{"formula": "antipolar orthorhombic (Pbca) HfO₂ doped with 3.12 cat.% Sr, charge-compensated by oxygen vacancies on 1.56% of the O sites", "case": "-1% biaxial strain relative to the polar phase's (111) plane, lowest-energy orientation for this phase, one Hf₃₁SrO₆₃ SQS cell", "xc": "r2SCAN+rVV10", "average Bader charge per Sr atom [e]": 1.59, "average Bader charge per Hf atom [e]": 2.72, "average Bader charge per O atom [e]": -1.37}